Q: What does DFT-r2SCAN give for a lead substitutional on scandium in Sc₂O₃ (R3̄c, rhombohedral) (Pb doping level: 6.25%)?
A: The net spin magnetic moment per cell is 1 μ_B and the maximum local spin moment is 0.150 μ_B.

Q: What does DFT-r2SCAN give for a neutral vacancy on the silicon sublattice (site 3 of 3) in ordered Ge₁.₅Si₁.₅N₄ (Pm, monoclinic) (28-atom host supercell)?
A: The net spin magnetic moment per cell is 4 μ_B.

Q: What does DFT-r2SCAN give for a neutral vacancy on the aluminum sublattice in ScAlSb₂ (R3m, rhombohedral) (28-atom host supercell)?
A: The net spin magnetic moment per cell is 3 μ_B and the maximum local spin moment is 0.268 μ_B.

Task: estimate the DFT-PBEsol result for N substituting for O (site 2 of 4) in HfZr3O8 (P-4m2) (6.25% N).
Answer: net spin magnetic moment per cell 1 μ_B and maximum local spin moment 0.420 μ_B

Task: estimate the r2SCAN+rVV10 result for a neutral Ga interstitial in NiGa2S4 (C2/m) (28-atom cell) (remark: doubtful: the moment doesn't fit the electron count, so bands are partly filled on this k-mesh).
Answer: net spin magnetic moment per cell 1.96 μ_B and maximum local spin moment 1.199 μ_B

Q: What does DFT (LDA) give for S substituting for P in Al4PAs3 (Pmm2) (under -2.4% of biaxial strain in the (001) plane, 1 in 4) (remark: doubtful)?
A: The net spin magnetic moment per cell is 0.000 μ_B and the maximum local spin moment is 0.000 μ_B.

Task: estimate the DFT-PBE result for a cadmium substitutional on gallium in ordered InGa₀.₅Al₀.₅O₃ (P6̄m2, hexagonal) (sublattice concentration 1/4).
Answer: net spin magnetic moment per cell 0.986 μ_B and maximum local spin moment 0.180 μ_B

Q: What does DFT-PBE give for a neutral Sb vacancy in Al3SbAs2 (P3m1) (24-atom cell) (remark: doubtful: the moment doesn't fit the electron count, so bands are partly filled on this k-mesh)?
A: The net spin magnetic moment per cell is 0.777 μ_B and the maximum local spin moment is 0.050 μ_B.

Task: estimate the WC result for a neutral Li vacancy in LiCrO2 (C2/m) (32-atom cell) (remark: doubtful).
Answer: net spin magnetic moment per cell 0.112 μ_B and maximum local spin moment 2.599 μ_B

Q: What does PBE+D3(BJ) give for a phosphorus substitutional on selenium in SnSSe (P3̄m1, trigonal) (-0.8% biaxial strain in the (0001) plane (indexed on the ordered cell), 1 in 8) (remark: doubtful: the moment doesn't fit the electron count, so bands are partly filled on this k-mesh)?
A: The net spin magnetic moment per cell is 0.778 μ_B and the maximum local spin moment is 0.202 μ_B.

Q: What does DFT-PBEsol give for Ga substituting for Zn in MgZnSiO4 (I212121) (1 in 4) (remark: doubtful)?
A: The net spin magnetic moment per cell is 0.258 μ_B and the maximum local spin moment is 0.056 μ_B.

Task: estimate the revPBE+D3(BJ) result for a bromine substitutional on sulfur (site 2 of 2) in alpha-NaS (Br doping level: 16.7%) (remark: doubtful).
Answer: net spin magnetic moment per cell 0.200 μ_B and maximum local spin moment 0.126 μ_B

Q: What does DFT-PBE give for a neutral vacancy on the fluorine sublattice (site 3 of 4) in CsP₄F₁₃ (I4̄, tetragonal) (36-atom host supercell) (remark: doubtful)?
A: The net spin magnetic moment per cell is 0.333 μ_B and the maximum local spin moment is 0.017 μ_B.

Q: What does DFT-PBE give for a neutral vacancy on the chlorine sublattice in Cs₂Tl₂Cl₃F₃ (R3m, rhombohedral) (30-atom host supercell)?
A: The net spin magnetic moment per cell is 1 μ_B and the maximum local spin moment is 0.149 μ_B.

Q: What does LAK give for a tantalum substitutional on zirconium in ZrO₂ (P4₂/nmc, tetragonal) (Ta doping level: 25%)?
A: The net spin magnetic moment per cell is 1 μ_B and the maximum local spin moment is 0.713 μ_B.

Task: estimate the DFT-PBE result for a neutral vacancy on the sulfur sublattice (site 7 of 12) in ordered CaHf₀.₇₅Zr₀.₂₅S₃ (Pm, monoclinic) (40-atom host supercell) (remark: doubtful).
Answer: net spin magnetic moment per cell 0.326 μ_B and maximum local spin moment 0.143 μ_B

Task: estimate the PBE0 result for a neutral vacancy on the cesium sublattice (site 2 of 2) in Cs₂ZrBr₃I₃ (R3m, rhombohedral) (36-atom host supercell) (remark: doubtful).
Answer: net spin magnetic moment per cell 1 μ_B

Q: What does DFT-PBE give for nitrogen on a lattice site in a sheet of C (sublattice concentration 1/32) (remark: doubtful: the moment doesn't fit the electron count, so bands are partly filled on this k-mesh)?
A: The net spin magnetic moment per cell is 0.555 μ_B and the maximum local spin moment is 0.055 μ_B.

Task: estimate the DFT-r2SCAN result for a zinc substitutional on copper in delafossite LaCuO₂ (Zn doping level: 25%).
Answer: net spin magnetic moment per cell 1 μ_B and maximum local spin moment 0.132 μ_B

Task: estimate the DFT-PBE result for S substituting for As (site 1 of 4) in Al5As4Sb (Cm) (1 in 12) (remark: doubtful).
Answer: net spin magnetic moment per cell 0.075 μ_B and maximum local spin moment 0.002 μ_B

Task: estimate the DFT-PBE result for a neutral vacancy on the zinc sublattice (site 1 of 2) in ordered Mg₀.₅Zn₀.₅O (P3m1, trigonal) (32-atom host supercell).
Answer: net spin magnetic moment per cell 1.969 μ_B and maximum local spin moment 0.368 μ_B

Q: What does DFT-PBE give for Te substituting for I (4-fold site) in CsI3 (Pnma) (4.17% Te)?
A: The net spin magnetic moment per cell is 1 μ_B and the maximum local spin moment is 0.179 μ_B.

Task: estimate the PBE+D3 result for a neutral vacancy on the nitrogen sublattice (next to 1 Ge and 2 Si) in ordered Ge₀.₅Si₂.₅N₄ (I4̄, tetragonal) (28-atom host supercell).
Answer: net spin magnetic moment per cell 1 μ_B and maximum local spin moment 0.414 μ_B

Q: What does DFT-r2SCAN give for Au substituting for Al in delafossite CuAlO2 (R-3m) (1 in 7)?
A: The net spin magnetic moment per cell is 2 μ_B and the maximum local spin moment is 0.799 μ_B.

Task: estimate the DFT-PBEsol result for a neutral Cs vacancy in Cs2RbI3 (I4/mmm) (30-atom cell).
Answer: net spin magnetic moment per cell 0.945 μ_B and maximum local spin moment 0.075 μ_B

Q: What does r2SCAN+rVV10 give for a nitrogen substitutional on sulfur (site 1 of 3) in TiPb₂S₆ (P3̄m1, trigonal) (N doping level: 16.7%)?
A: The net spin magnetic moment per cell is 0.997 μ_B and the maximum local spin moment is 0.504 μ_B.

Task: estimate the DFT-PBE result for a tantalum substitutional on zirconium in ordered Hf₀.₅Zr₀.₂₅Ti₀.₂₅O₂ (P4̄2m, tetragonal) (sublattice concentration 1/4).
Answer: net spin magnetic moment per cell 1 μ_B and maximum local spin moment 0.414 μ_B

Task: estimate the DFT-PBE result for a nitrogen substitutional on oxygen in rutile TiO₂ (P4₂/mnm, tetragonal) (sublattice concentration 1/16).
Answer: net spin magnetic moment per cell 1 μ_B and maximum local spin moment 0.800 μ_B

Q: What does DFT (LDA) give for an yttrium substitutional on calcium in CsCaCl₃ (Cmmm, orthorhombic) (with 25% yttrium and -1.5% equibiaxial strain parallel to (110) in the ordered crystal's frame) (remark: doubtful: the moment doesn't fit the electron count, so bands are partly filled on this k-mesh)?
A: The net spin magnetic moment per cell is 0.721 μ_B and the maximum local spin moment is 0.233 μ_B.

Q: What does DFT-PBE give for a nitrogen substitutional on oxygen (site 3 of 3) in Ta₂O₅ (Cmmm, orthorhombic) (N doping level: 20%)?
A: The net spin magnetic moment per cell is 1 μ_B.

Task: estimate the DFT-PBEsol result for a carbon substitutional on phosphorus in Ca₃PCl₃ perovskite (sublattice concentration 1/4) (remark: doubtful: the moment doesn't fit the electron count, so bands are partly filled on this k-mesh).
Answer: net spin magnetic moment per cell 0.783 μ_B and maximum local spin moment 0.516 μ_B

Q: What does DFT-r2SCAN give for an oxygen substitutional on nitrogen (site 4 of 6) in ordered Sc₀.₅In₀.₅N (P3m1, trigonal) (sublattice concentration 1/18) (remark: doubtful)?
A: The net spin magnetic moment per cell is 0.500 μ_B and the maximum local spin moment is 0.041 μ_B.